{"formula": "TlCdFBr2", "sg": "P21/m", "xc": "r2SCAN", "remark": "doubtful", "harmonic average of the effective mass of holes over crystal directions [m₀]": 1.343}
{"formula": "lanthanum orthoantimonate", "sg": "Cmmm", "xc": "LDA", "harmonic average of the effective mass of holes over crystal directions [m₀]": 1.028, "Hill-averaged shear modulus GH [GPa]": 56.32, "Hill Young's modulus EH [GPa]": 151.2, "Poisson's ratio (Hill)": 0.342, "aggregate compressional wave velocity VP [km s⁻¹]": 6.127}